First-principles data

Task: estimate the r2SCAN result for K₂SrCdSb₂ (space group Pmc2₁).
Answer: magnetic moment per atom 0.00 μB/atom